First-principles data

| Compound | Symmetry | System | Functional | Remark | Result |
|---|---|---|---|---|---|
| In4NPAs2 | R3m, rhombohedral | -2% uniaxial deformation along [1-100] | SevenNet-0 (machine-learned potential) | without LO-TO splitting | top zone-centre optical mode 456 cm-1 |
| ScAlN2 | Cmmm | - | PET-OMAD-S (machine-learned potential) | - | bulk modulus K 219 GPa |
| Na3AuO | Pm-3m, cubic | - | DFT (PBEsol) | - | conduction-band effective mass 0.23 m₀ |
| ordered NbW0.5Mo1.5 | Cmm2, orthorhombic | - | hybrid DFT (HSE06) | doubtful: it includes the strain energy of another functional's geometry | ΔHf -0.03 eV/atom |